Simulation summary

A C–N defect pair (C_i–N_Si) in Si (energetically preferred configuration in each charge state) was studied in HSE, where its transition level above valence band (+1/0) equals 0.42 eV, its pressure coefficient of the transition level's height above the valence band (+1/0) equals -13 meV/GPa and its pressure coefficient of the transition level's depth below the conduction band (+1/0) equals -5 meV/GPa.
substrate-free 1L h-BN with one adsorbed O atom was studied in dielectric-dependent range-separated hybrid r2SCAN (remark: such values missed their lab check), where its transition level above valence band (+1/0) equals -0.36 eV, its transition level relative to the vacuum level (+1/0) equals -8.20 eV, its transition level above valence band (0/-1) equals 4.30 eV and its transition level relative to the vacuum level (0/-1) equals -3.55 eV.
A B atom occupying a Te lattice site in Te1 Zn1 was studied in r2SCAN+rVV10 with HSE06 band edges (remark: spin-orbit coupling matters here, and is left out), where its transition level above valence band (-1/-2) equals 1.02 eV and its transition level below conduction band (-1/-2) equals 1.31 eV.
Within r2SCAN with HSE06 band edges, interstitial Ti in corundum-type Ga2O3 (remark: a lower state may be missing; less sure for a partly filled d or f shell; an unsure finite-size correction; a charge may not be stable; the host's gap may be too narrow) is found to have a transition level above valence band (+3/+2) of 3.58 eV and a transition level below conduction band (+3/+2) of 1.05 eV.
Interstitial F in 3R-MoS2 [#160] was studied in r2SCAN+rVV10 with HSE06 band edges (remark: a lower state may be missing), where its transition level above valence band (+1/-1) equals 0.27 eV and its transition level below conduction band (+1/-1) equals 1.15 eV.
Within G0W0@r2SCAN + r2SCAN relaxation energies, a Ta atom occupying a Hf lattice site in ferroelectric orthorhombic HfO2 (remark: spin-orbit coupling matters here, and is left out; less sure for a partly filled d or f shell; an unsure finite-size correction; the host's gap may be too narrow; not converged with the cell's size; not checked against measurements) is found to have a transition level above valence band (-3/-5) of 5.77 eV.
An Y atom occupying a Hf lattice site in Hf1 O4 Zr1 [#7] (μ_tot(q = 0) = 1 μB, μ_tot(q = -1) = 0 μB) was studied in r²SCAN (remark: the same atoms are lower as another defect; the host itself traps this carrier about as well; this method missed its lab check), where its transition level above valence band (0/-1) equals 0.04 eV and its transition level below conduction band (0/-1) equals 4.42 eV.
Within r²SCAN, a N–Al defect pair (N_O–Al_Ti) in anatase TiO2 [#141] (energetically preferred configuration in each charge state) (remark: not checked against measurements) is found to have a transition level above valence band (+4/+1) of 1.48 eV, a pressure coefficient of the transition level's height above the valence band (+4/+1) of -16 meV/GPa and a pressure coefficient of the transition level's depth below the conduction band (+4/+1) of 12 meV/GPa.
carbon occupying one selenium site in a single layer of 2H-WSe2 in vacuum with both in-plane lattice constants expanded by 2% was studied in dielectric-dependent range-separated hybrid r2SCAN (remark: such values missed their lab check), where its transition level above valence band (0/-1) equals 1.58 eV, its transition level below conduction band (0/-1) equals 0.71 eV and its transition level relative to the vacuum level (0/-1) equals -4.27 eV.
A F atom occupying a C lattice site in 4H-SiC (at the k site of C, total magnetic moment 0 μ_B for q = +1 and 1 μ_B for q = 0) was studied in HSE, where its transition level above valence band (+1/0) equals 2.87 eV and its transition level below conduction band (+1/0) equals 0.27 eV.
Within G0W0@r2SCAN + r2SCAN+rVV10 relaxation energies, a Ca atom occupying a W lattice site in 2H-WS2 (remark: a doubtful quasiparticle; not converged with the cell's size; not checked against measurements) is found to have a transition level above valence band (-1/-2) of 0.89 eV.
Within r2SCAN with HSE06 band edges, a Ca atom occupying a Pb lattice site in O3 Pb1 Zr1 [#55] (at the 4h position with 8 O nearest neighbours, average bond length 2.73 Å) (remark: a charge may not be stable; may be too deep; the host's gap is unsure; the carriers probably lie mostly on the host's atoms; the carriers may be the host's own) is found to have a transition level above valence band (0/-2) of 3.70 eV and a transition level below conduction band (0/-2) of 0.15 eV.
Within DD-RSH-CAM, interstitial F in alpha-Al2O3 [R-3c] (remark: a lower state may be missing; the host's gap may be too wide; this method missed its lab check) is found to have a transition level above valence band (+2/+1) of 2.31 eV, a transition level below conduction band (+2/+1) of 7.67 eV, a transition level above valence band (+1/-1) of 4.07 eV and a transition level below conduction band (+1/-1) of 5.91 eV.
Within r2SCAN with HSE06 band edges, a Mo atom occupying a Zr lattice site in t-ZrO2 (remark: less sure for a partly filled d or f shell; a charge may not be stable; the host's gap may be too narrow) is found to have a transition level above valence band (0/-1) of 5.10 eV, a transition level below conduction band (0/-1) of 0.61 eV, a transition level above valence band (-1/-2) of 5.26 eV and a transition level below conduction band (-1/-2) of 0.45 eV.
A C atom occupying an O lattice site in ferroelectric LiTaO3 [#161] was studied in r2SCAN with HSE06 band edges (remark: the host's gap is unsure), where its transition level above valence band (+4/-2) equals 3.40 eV and its transition level below conduction band (+4/-2) equals 2.04 eV.
Interstitial Li in cubic diamond (C) was studied in G0W0@r2SCAN + r2SCAN relaxation energies (remark: the carriers may be the host's own; a lower state may be missing; the host's gap may be too narrow; not converged with the cell's size; not checked against measurements), where its transition level above valence band (+1/0) equals 5.12 eV.